Simulation summary

CoMn3Sc2 (space group P63/mmc, #194) by PBEsol -> crystal density 6.59 g/cm^3, E_hull (compound itself excluded from the hull) -8 meV/atom, density of states at the Fermi energy 0.87 per eV per atom
SbOBF4 (space group P21, #4) by r2SCAN+rVV10 -> crystal density 3.60 g/cm^3, E_hull (compound itself excluded from the hull) 69 meV/atom, cohesive energy 4.78 eV atom⁻¹
scheelite YPO4 by r²SCAN -> crystal density 4.70 g/cm^3, E_hull (compound itself excluded from the hull) 67 meV/atom, cohesive energy 6.38 eV atom⁻¹ [measured: YPO4 (xenotime, I41/amd): density = 4.25 g/cm³]
InAu2LaO4 (space group P-1, #2), treated as non-magnetic by r²SCAN -> crystal density 9.55 g/cm^3, cohesive energy 4.82 eV atom⁻¹, density of states at the Fermi energy 0.059 per eV per atom
MnFeScRhO6 (space group P3m1) by r2SCAN+U -> crystal density 5.39 g/cm^3, E_hull (compound itself excluded from the hull) 57 meV/atom
Ga6Co7Cr3 (space group R-3m, #166) by r²SCAN -> crystal density 8.73 g/cm^3, E_hull (compound itself excluded from the hull) 49 meV/atom, cohesive energy 3.88 eV atom⁻¹, density of states at the Fermi energy 0.48 per eV per atom
CuYS2 (space group P21/c, #14) by r2SCAN+rVV10 -> crystal density 4.90 g/cm^3, cohesive energy 5.28 eV atom⁻¹
Ga2Fe2Te5 (space group C2, #5) by r2SCAN+rVV10 -> crystal density 5.56 g/cm^3, E_hull (compound itself excluded from the hull) 68 meV/atom, cohesive energy 3.35 eV atom⁻¹
YSe2F (space group P21/m, #11) by r2SCAN+rVV10 -> crystal density 4.87 g/cm^3, cohesive energy 4.93 eV atom⁻¹
alpha-B2O3 (space group P3121, #152) by r²SCAN -> crystal density 2.53 g/cm^3, E_hull (compound itself excluded from the hull) -1553 meV/atom, cohesive energy 6.72 eV atom⁻¹ [measured: density = 2.56 g/cm³ (B2O3-I (hexagonal)), cohesive energy = 6.4718 eV per atom (hexagonal, 0 K)]
Rh3Mg (space group Imm2, #44) by r²SCAN -> crystal density 9.79 g/cm^3, E_hull (compound itself excluded from the hull) -11 meV/atom, cohesive energy 4.77 eV atom⁻¹, density of states at the Fermi energy 0.60 per eV per atom
CaAs (space group P63/mmc, #194), treated as non-magnetic by r²SCAN -> crystal density 3.63 g/cm^3, cohesive energy 3.76 eV atom⁻¹
YAuF6 (space group Cmme) by r²SCAN -> crystal density 5.46 g/cm^3, E_hull (compound itself excluded from the hull) 55 meV/atom, cohesive energy 4.38 eV atom⁻¹
LiCuMg6O8 (space group Fm-3m) by HSE06 -> crystal density 3.93 g/cm^3
TmFe2Te4 (space group P-3m1) by r²SCAN -> crystal density 5.86 g/cm^3, E_hull (compound itself excluded from the hull) 119 meV/atom, density of states at the Fermi energy 0.19 per eV per atom
Fe8ZnCu3O16 (space group P1, #1) by r2SCAN+U -> crystal density 5.36 g/cm^3, E_hull (compound itself excluded from the hull) 24 meV/atom